DFT results

[r²SCAN+rVV10] fluorinated bixbyite Y2O3(111), with 3.1 bridging F per nm², C atom (in C5H7O2; bonded to 3 H and C; one of 2 alike) of reacted acetylacetone (enol) (split into C5H7O2 (on Y) and H (on O)), coverage 0.52 per nm² (remark: other products may be lower): r(C-H) = 1.09 Å, C–C bond length = 1.50 Å, perpendicular height above the outermost heavy atom of the adsorbate-free substrate = 3.0 Å
[r²SCAN+rVV10] hydroxylated α-Al2O3(0001), with 5.1 terminal OH and 5.1 bridging OH per nm², C atom (in C9H24HfN3; bonded to 3 H and C; one of 3 alike) of the adsorbed product of the step O-H* + Hf(NEtMe)4 → O-Hf(NEtMe)3* + HNEtMe, coverage 0.73 per nm² (remark: the product may have lower forms): r(C-H) = 1.09 Å, C–C bond length = 1.52 Å, perpendicular height above the outermost heavy atom of the adsorbate-free substrate = 3.7 Å